crystal & space group & case & theory & EA [eV] \\
\hline
trigonal Zn6S5Se & P31m & (10-10) slab, film thickness 5.7 Å & hybrid DFT (HSE06) & 3.05 \\
monoclinic GaCa2GeAs & P2_1/m & (010) slab, film thickness 4.1 Å & TM & 2.34 \\
monoclinic IrCeSr2O6 & P2_1/c & (010) slab, film thickness 5.8 Å & DFT (r2SCAN) & 3.63 \\
monoclinic InCaO2Cl & C2/m & (100) slab, film thickness 10.8 Å & hybrid DFT (HSE06) & 3.95 \\